Simulation summary

## Lu2 O4 Sr1 (space group No. 227), temperature: 300
Boltzmann equation in PET-MAD, on a structure that the potential relaxed and DFT didn't results
average phonon thermal conductivity at 300 K from Boltzmann transport with an ML potential: 10.20 W m-1 K-1
maximum directional lattice thermal conductivity κ_lat at T = 300 K (BTE with MLIP force constants): 10.20 W m-1 K-1
lattice thermal conductivity along the least conductive direction at 300 K (BTE, machine-learned potential): 10.20 W m-1 K-1
κ_L,max/κ_L,min at 300 K (MLIP, BTE): 1.00
average lattice thermal conductivity without isotope scattering at 300 K from the Boltzmann transport equation with a machine-learned interatomic potential: 10.21 W m-1 K-1
average fractional linewidth Γ/ω at T = 300 K from the phonon BTE with an ML potential: 2.08 %

## F6 Sn1 Ti1 (space group No. 9)
r2SCAN, of the electrons alone, at long wavelengths results
linear birefringence: 0.079
n: 1.704

## Li2MgCrRe2B6P12 (space group Cm), temperature: 300
DFT-HSE06 results
phonon thermal conductivity along c at 300 K from Boltzmann transport calculations with the HSE06 hybrid functional: 2.85 W m-1 K-1

## Be1 Cd1 Ge2 P4 (space group No. 82)
DFT-HSE06 results
total magnetic moment per atom: 0.0 μB per atom

## ReRuAl (space group P4mm), (101) surface
DFT-PBEsol results
surface energy: 3.0 J/m^2

## Al4 Ge1 Sb4 Sn1 (space group No. 160)
r2SCAN+rVV10 results
formation energy per atom: -0.2 eV per atom

## Ag2 O4 Rh1 Tl1 (space group No. 162), temperature: 300, grain: 50, mass of: Tl, mass: 114.8
Boltzmann equation in r2SCAN, with Tl's mass set to 114.8 results
coherence fraction κ_C/(κ_P + κ_C) at 300 K from r2SCAN BTE calculations with one element's mass modified: 4.70 %
r2SCAN BTE 4ph share of heat-carrying phonon scattering at T = 300 K with mass substitution on one element: 18.9 %
phonon mean free path at 50% cumulative lattice thermal conductivity at 300 K (BTE, r2SCAN, one element's mass changed): 28.0 nm
BTE-calculated LTC along the a axis at 300 K using r2SCAN with one element assigned a different mass: 8.41 W m-1 K-1
κ_L along b at 300 K (r2SCAN, phonon BTE, modified mass for one element): 8.41 W m-1 K-1
lattice thermal conductivity along the c axis at 300 K (BTE, r2SCAN, one element's mass modified): 6.05 W m-1 K-1

## GeSi3 (space group R-3m)
DD-r2SCANH with spin-orbit coupling results
DD-r²SCANH direct–fundamental gap difference E_g,dir − E_g: 0.79 eV